DFT results

a-InGaZnO₄ obtained at a quenching rate of 270 K ps⁻¹, In atom (with a share of the trapped electrons; neighbours O at 2.11, 2.20 and 2.20 Å; nearest metal Zn at 2.87 Å; 3.75 Å from the defect) at an O vacancy holding one H (charge -1; as H on metal; the missing O was bonded to 1 In and 2 Ga; nearest metals Ga at 1.7 Å, Ga at 1.8 Å, In at 2.5 Å, Ga at 3.4 Å and Zn at 3.4 Å) by r2SCAN meta-GGA (remark: such values missed their lab check, which had only other elements; a learned potential made the glass; metals trap two of the electrons, and in HSE06 such forms are almost never as stable as charge +1; includes a lasting rearrangement of the glass) → quadrupole coupling C_Q of ¹¹⁵In -346 MHz, field-gradient asymmetry η 0.38